Within HSE06, a +2 charged peroxide defect (self-trapped holes) in amorphous indium gallium zinc oxide (In:Ga:Zn = 4:2:3) (on atoms within a few Å of an O site at the VBM, initially bonded to Ga (1.83 Å), Zn (1.89 Å) and Zn (1.92 Å)) (remark: a learned potential made the glass; not checked against measurements, and a related check on crystals missed; a single hole may be bound too weakly; one site in one model) is found to have a defect correlation energy U_eff of -0.90 eV.
extra H atom at an interstitial site near the amorphous HfO₂/amorphous InGa₃Zn₂O₈ interface (z = 0.9 Å into a-InGa₃Zn₂O₈ (z = 0 at interface 1), nearest bonded atoms 1 O at q = +1 and 1 O at q = -1) was studied in TASK (remark: one site in one model; includes a wider rearrangement of the stack; the H stays a proton, with its electrons on the stack's own atoms; the same calculation in HSE06 missed its lab check), where its effective U for charge state 0 equals -2.32 eV.
Within r2SCAN, a Si dangling bond (backed by three N) near the interface of SiO2 on Si3N4 (model 2) (2.4 Å into the amorphous Si3N4 from interface 2) (remark: one site in one model; the same calculation in HSE06 missed its lab check) is found to have an effective U for charge state 0 of 1.56 eV.
Within r2SCAN, an O vacancy near the interface of Al2O3 on GaN(0001) (3.2 Å into the amorphous Al2O3 from interface 2, the N face, (000-1), of GaN against Al2O3, at a site bonded to 3 Al) (remark: one site in one model; includes a wider rearrangement of the stack; not converged with the cell's size; a lower structure may be missing; the same calculation in HSE06 missed its lab check) is found to have an effective U for charge state +1 of 0.51 eV.
interstitial O in amorphous In-Ga-Zn oxide (In:Ga:Zn = 1:3:6) (at a site where it rests at charge 0 as a peroxide ion, with O bonded to Ga at 1.95 Å, Zn at 2.00 Å, Zn at 2.23 Å, and O bonded to In at 2.31 Å, In at 2.36 Å) was studied in DD-PBE0 (remark: a learned potential made the glass; not checked against measurements, and a related check on crystals missed; a single hole may be bound too weakly; one site in one model; includes a lasting rearrangement of the glass), where its defect correlation energy U_eff equals -0.88 eV.
interstitial O in amorphous Ga-Zn oxide (Ga:Zn = 1:5) (at a site where it rests at charge 0 as a peroxide ion, with O bonded to Ga at 1.93 Å, Zn at 2.03 Å, Zn at 2.18 Å, and O bonded to Zn at 2.07 Å, Ga at 2.25 Å) was studied in HSE06 (relaxed in HSE06) (remark: a learned potential made the glass; not checked against measurements, and a related check on crystals missed; one site in one model), where its defect correlation energy U_eff equals -0.06 eV.
interstitial H near the interface of pseudomorphic Si0.75Ge0.25 on Si(001) (8.3 Å into the Si0.75Ge0.25 from interface 1, bonded to 2 Si at charge +1, bonded to 1 Si at charge -1) was studied in HSE06 (remark: one site in one model; this method missed its lab check), where its effective U for charge state 0 equals -0.49 eV.
Within TASK, H_i close to the Si(001)–Si₄O₅N₂ boundary (5.5 Å into the Si from interface 1, bonded to 2 Si at charge +1, bonded to 1 Si at charge -1) (remark: one site in one model; its depth differs with its charge; the same calculation in HSE06 missed its lab check) is found to have an effective U for charge state 0 of 0.00 eV.